Computed values

HSE06 at r2SCAN's lattice run on baddeleyite (ZrO₂), lanthanum substitutional on zirconium complexed with a carbon substitutional on oxygen (La_Zr–C_O), C1-symmetric defect at the 3-fold O site, q = +3 (remark: the structure may be metastable in r2SCAN) finished: average distance between the defect C atom and 2 neighboring O atoms = 1.300 Å